Calculated properties

scandium niobium gallium silicide (ScNb₄GaSi₃) (Pc, No. 7) was studied in r2SCAN meta-GGA, where its net magnetic moment equals 0.0 μB per atom. the Yb-Tl compound Yb₂Tl (Pnma, No. 62) was studied in r2SCAN meta-GGA, where its net magnetic moment equals 0.0 μB per atom. Within r2SCAN+rVV10, ordered K₁.₅Na₁.₅As (P2₁/m, No. 11) is found to have a net magnetic moment of 0.0 μB per atom. Ba₁₁Sb₃Te₅F₂₁ (P3m1, No. 156) was studied in HSE06+D3, where its net magnetic moment equals 0.0 μB per atom. ZrSb₂Se₅ (C2/m, No. 12) was studied in HSE06+D3, where its net magnetic moment equals 0.0 μB per atom. Within r2SCAN meta-GGA, CsPd4CdP2 (P4/mmm) is found to have a net magnetic moment of 0.0 μB per atom. Within HSE06+D3, tungsten telluride (WTe₂) (R3m, No. 160) is found to have a net magnetic moment of 0.0 μB per atom. the Ba-Pd-Ga compound BaPdGa₃ (Cmcm, No. 63) was studied in r2SCAN meta-GGA, where its net magnetic moment equals 0.0 μB per atom. lithium cadmium gallium fluoride (LiCdGaF₆) (P-31c, No. 163) was studied in DFT (PBE), where its net magnetic moment equals 0.0 μB per atom. Within r2SCAN meta-GGA, CuPt-ordered Ga2SbAs (R3m) is found to have a net magnetic moment of 0.0 μB per atom. Hg₂P₂Se₆ (P-1, No. 2) was studied in r2SCAN+rVV10, where its net magnetic moment equals 0.0 μB per atom. Within r2SCAN+rVV10, potassium zirconium sulfide (KZrS₂) (R-3m, No. 166) is found to have a net magnetic moment of 0.0 μB per atom. Within r2SCAN meta-GGA, MgB (P63/mmc) is found to have a net magnetic moment of 0.0 μB per atom. Within r2SCAN+D4, GaHTe (Cmc21) is found to have a net magnetic moment of 0.0 μB per atom. Within r2SCAN meta-GGA, LuAlB₂O₆ (C2/c, No. 15) is found to have a net magnetic moment of 0.0 μB per atom. hafnium titanium sulfide (HfTi₂S₆) (P2₁/m, No. 11) was studied in r2SCAN meta-GGA, where its net magnetic moment equals 0.0 μB per atom.